Sb2Te3 (space group #62) by PBE+D3 -> energy of formation -0.08 eV/atom; vs observed: Sb2Te3 (rhombohedral, R-3m): formation enthalpy -56.5 kJ/mol (298 K)
YAl3N4 (space group #139) by DFT (LDA) -> energy of formation -1.43 eV/atom
hexagonal WSi2 by DFT-PBE -> energy of formation -0.27 eV/atom; vs observed: WSi2 (I4/mmm): formation enthalpy -91.8 kJ/mol, or -0.317 eV/atom
ZnCdMn4S8 (space group F-43m) by DFT-PBE -> energy of formation -0.55 eV/atom
Cs2TiCl4Br2 (space group #44) by DFT-PBEsol -> energy of formation -1.84 eV/atom
RuCoNiAl6 (space group #156) by PET-OMat-S (machine-learned potential) -> energy of formation -0.35 eV/atom
Mg5In2 (space group #12) by DFT (LDA) (remark: doubtful: it includes the strain energy of another functional's geometry) -> energy of formation -0.10 eV/atom
GeSb2Te4 (space group #160), two-dimensional crystal, 1 layer thick by r2SCAN+rVV10 -> energy of formation -0.06 eV/atom
MoRu (space group #187) by PET-MAD-S 1.6 (machine-learned potential) -> energy of formation 0.08 eV/atom
wurtzite MgO (space group #186) by SevenNet-0 (machine-learned potential) -> energy of formation -2.65 eV/atom; vs observed: MgO (NaCl type, Fm-3m): formation enthalpy -601.7 kJ/mol (298 K)
NaYBi (space group #139) by SevenNet-0 (machine-learned potential) -> energy of formation -0.49 eV/atom
Ga4PAs2Sb (space group #6) by DFT-PBE -> energy of formation -0.29 eV/atom